Crystal; System; Method; Remark; Tungsten–oxygen bond length [angstrom]; min. W-Cl bond distance [angstrom]; W-Cl bond length (max) [angstrom]; W–Ni(surf) bond length [angstrom]; z coordinate relative to the highest non-hydrogen atom of the slab without adsorbate [angstrom]
bare NiAl(110); W atom (bonded to O and 4 Cl, and to Ni of the surface) of intact adsorbed WOCl4, coverage 1.08 per nm²; r²SCAN+rVV10; partly dissociated, with a bond stretched by over 18%; 1.76; 2.32; 2.72; 2.51; 2.3